r2SCAN+U run on CoSO4 [Pnma] finished: rms atomic displacement of cobalt per Cartesian direction at 0 K = 0.044 Å, rms atomic displacement of sulfur per Cartesian direction at 0 K = 0.040 Å, rms atomic displacement of oxygen per Cartesian direction at 0 K = 0.058 Å
r2SCAN run on Gd2Mo3O12 [Pba2] finished: rms atomic displacement of gadolinium per Cartesian direction at 0 K = 0.033 Å, rms atomic displacement of molybdenum per Cartesian direction at 0 K = 0.036 Å, rms atomic displacement of oxygen per Cartesian direction at 0 K = 0.068 Å